La3TiO6 in P-62m by HSEsol => net magnetization 0.1 μ_B/atom
FePtPdNi in Pmmm, +1% uniaxial strain along [010] by DFT-PBE => net magnetization 1.2 μ_B/atom
FeNiSn2 in P6/mmm, at 6 GPa by PW91 => net magnetization 0.4 μ_B/atom
Na2Co5Ge4O14 in P-1 by DFT-r2SCAN => net magnetization 0.1 μ_B/atom
MnMg2In in Fm-3m by DFT-PBEsol => net magnetization 1.0 μ_B/atom
LiMnF3 in Pm-3m by LDA+U => net magnetization 0.0 μ_B/atom
NaFeO2 in R-3m, +0.8% uniaxial strain along [0001] by DFT-r2SCAN => net magnetization 1.2 μ_B/atom
Sr2NiTl2O6 in I4/mmm by DFT-r2SCAN => net magnetization 0.0 μ_B/atom
CoFe in Cmmm, +4.5% uniaxial strain along [100] by LAK => net magnetization 2.3 μ_B/atom [experiment: unstrained CoFe (CuZn type, Pm-3m): saturation moment per atom = 2.35 μB (0 K, ordered state)]
MgCd2CoO4 in Cm, -3% uniaxial strain along [001] by HSEsol => net magnetization 0.0 μ_B/atom
Ni8CN in P4/mmm by DFT-r2SCAN => net magnetization 0.4 μ_B/atom
ilmenite-type MnTiO3, +1% uniaxial strain along [0001] by DFT-PBEsol => net magnetization 0.0 μ_B/atom
Ba2FeAs2O8 in C2/m by PBE+U => net magnetization 0.0 μ_B/atom
CrAu4 in I4/m, +1% uniaxial strain along [100] by DFT-r2SCAN => net magnetization 0.8 μ_B/atom
BaSr2V6O18 in C222 by PBE+U => net magnetization 0.0 μ_B/atom
SrNiMn2O6 in C2/m by DFT-r2SCAN => net magnetization 0.8 μ_B/atom
ZnMnTe2 in C2/m by DFT-PBE => net magnetization 0.0 μ_B/atom
LiVF3 in R-3, +1% biaxial strain in the (0001) plane, other dimensions held by WC => net magnetization 0.0 μ_B/atom
AgFeO2 in R-3m by DFT-PBEsol => net magnetization 0.3 μ_B/atom
SrEu in Cmmm by PBE+D3(BJ)+U => net magnetization 0.0 μ_B/atom
Tl3NiF6 in Fm-3m by PBE+U => net magnetization 0.1 μ_B/atom
EuZnSi in Immm, -0.8% biaxial strain in the (100) plane by DFT-PBEsol => net magnetization 2.3 μ_B/atom
Sr2NiTeO6 in I4/m by WC (remark: not the ground state) => net magnetization 0.2 μ_B/atom
TaNbMn4 in F-43m by LDA (VWN) (remark: doubtful) => net magnetization 0.0 μ_B/atom
Mo4AlS8 in F-43m by AM05 (remark: doubtful: the smearing may have much effect on the result) => net magnetization 0.0 μ_B/atom
Cr2O3 in R-3c by DFT-PBE => net magnetization 0.0 μ_B/atom
CoNiSi in F-43m by DFT-PBE => net magnetization 0.6 μ_B/atom
FeSe in P63mc by DFT (LDA) => net magnetization 0.6 μ_B/atom
MnFePd6 in P4/mmm, +0.75% biaxial strain in the (001) plane by DFT-PBEsol => net magnetization 1.1 μ_B/atom
PbBiFeTiO6 in Imm2, -1% biaxial strain in the (100) plane by DFT-PBEsol => net magnetization 0.5 μ_B/atom
CoZnO2 in P-6m2 by DFT-PBEsol => net magnetization 0.8 μ_B/atom
MgMn4O9 in P4/n by DFT-r2SCAN => net magnetization 0.9 μ_B/atom